orthorhombic GaO5RhZr (Pbam); r2SCAN+U; ρ_calc: 6.74 g/cm^3
rhombohedral FeO10ScZn7 (R3m); r2SCAN+U; ρ_calc: 5.37 g/cm^3; energy above the convex hull of competing phases: 12 meV atom⁻¹